First-principles data

Calculations on Al substituting for Si at the (011) twin boundary in C54 TiSi2 (3.53 solute atoms per nm², with a the shortest axis and c the longest) with DFT (r2SCAN) (remark: the solute's site lies off the boundary plane) yield a shortest Al-Si distance of 2.52 Å, a shortest Al-Ti distance of 2.64 Å, a Bader charge of the Al solute of 0.96 e and an expansion normal to the boundary, relative to the clean one of 0.08 Å.